r²SCAN with HSE06's shift run on amorphous In2O3-ZnO (40 mol% ZnO, balance In2O3) (remark: a learned potential made the glass) finished: refractive index at a wavelength of 633 nm = 2.168
r²SCAN run on amorphous Al2O3–HfO2–Y2O3 (42.5 mol% Al2O3, 42.5 mol% HfO2, 15 mol% Y2O3) (remark: a learned potential made the glass) finished: εs = 13.3
r²SCAN+rVV10 run on amorphous HfO2–Al2O3–ZrO2–SiO2 (65.2 mol% HfO2, 8.7 mol% Al2O3, 17.4 mol% ZrO2, 8.7 mol% SiO2) (remark: a learned potential made the glass) finished: density = 7.517 g/cm^3, Young modulus = 147 GPa, mean cation coordination number = 6.02, mean nearest-neighbour bond distance = 2.055 Å, formation energy relative to the pure elements = -3.58 eV/atom
r²SCAN with HSE06's shift run on amorphous Te30Se25As24Ge21 (remark: a learned potential made the glass; this method failed a lab check: Tauc gap, between like materials) finished: computed Tauc band gap = 0.841 eV